[LDA] CdI2-type silicon(IV) sulfide: optical reflectance for 589 nm light = 27.91 %, index of refraction n for 589 nm light = 3.239, extinction coefficient κ (λ = 589 nm) = 0.054, index of refraction n for 193 nm light = 2.829, extinction coefficient κ (λ = 193 nm) = 2.935, energy at which optical absorption first reaches 10 per micrometre = 3.557 eV
[PBEsol] C2Ge2TaTi3 [Pmm2], ε = +1.6% along [001], all other strain components zero: optical reflectance for 589 nm light = 49.08 %, index of refraction n for 589 nm light = 3.839, extinction coefficient κ (λ = 589 nm) = 2.597, index of refraction n for 193 nm light = 1.512, extinction coefficient κ (λ = 193 nm) = 2.553
[HSE06] Ba2MgO6Se [Fm-3m], (001) in-plane biaxial strain of -1.2%: optical reflectance for 589 nm light = 11.07 %, index of refraction n for 589 nm light = 1.997, extinction coefficient κ (λ = 589 nm) = 0.000, index of refraction n for 193 nm light = 2.014, extinction coefficient κ (λ = 193 nm) = 0.105
[r2SCAN] Hf6CoGa2 [P-62m], at 12 GPa: optical reflectance for 589 nm light = 48.30 %, index of refraction n for 589 nm light = 3.227, extinction coefficient κ (λ = 589 nm) = 2.664, index of refraction n for 193 nm light = 1.734, extinction coefficient κ (λ = 193 nm) = 2.277
[r2SCAN] Mo3Nb5 [P4/mmm], at 15 gigapascals: optical reflectance for 589 nm light = 60.65 %, index of refraction n for 589 nm light = 3.465, extinction coefficient κ (λ = 589 nm) = 3.909, index of refraction n for 193 nm light = 1.067, extinction coefficient κ (λ = 193 nm) = 3.303
[sX-LDA] Ba2HgMoO6 [Fm-3m]: optical reflectance for 589 nm light = 15.92 %, index of refraction n for 589 nm light = 2.328, extinction coefficient κ (λ = 589 nm) = 0.000, index of refraction n for 193 nm light = 0.907, extinction coefficient κ (λ = 193 nm) = 1.192
[PBEsol] Al2As3In2Sb [Cmmm]: optical reflectance for 589 nm light = 61.22 %, index of refraction n for 589 nm light = 5.058, index of refraction n for 193 nm light = 0.847, extinction coefficient κ (λ = 193 nm) = 2.378
[PBEsol] CoLiN [Pmn21]: optical reflectance for 589 nm light = 54.95 %, index of refraction n for 589 nm light = 3.082, extinction coefficient κ (λ = 589 nm) = 3.272, index of refraction n for 193 nm light = 1.678, extinction coefficient κ (λ = 193 nm) = 1.572
[PBEsol] Ta5AgIn4 [P4/mmm]: optical reflectance for 589 nm light = 50.51 %, index of refraction n for 589 nm light = 2.697, extinction coefficient κ (λ = 589 nm) = 2.852, index of refraction n for 193 nm light = 1.802, extinction coefficient κ (λ = 193 nm) = 2.832
[rSCAN] Cs4Pb2Cl4IBr3 [Amm2]: optical reflectance for 589 nm light = 10.38 %, index of refraction n for 589 nm light = 1.951, extinction coefficient κ (λ = 589 nm) = 0.000, index of refraction n for 193 nm light = 1.601
[GAM] titanium(II) selenide [Pnma]: optical reflectance for 589 nm light = 46.74 %, index of refraction n for 589 nm light = 2.952, extinction coefficient κ (λ = 589 nm) = 2.560, index of refraction n for 193 nm light = 1.396, extinction coefficient κ (λ = 193 nm) = 2.264
[PBEsol] WMo4Si3 [I4/mcm], +1.5% shear strain between [100] and [001]: optical reflectance for 589 nm light = 49.26 %, index of refraction n for 589 nm light = 3.625, extinction coefficient κ (λ = 589 nm) = 2.680, index of refraction n for 193 nm light = 2.335, extinction coefficient κ (λ = 193 nm) = 2.098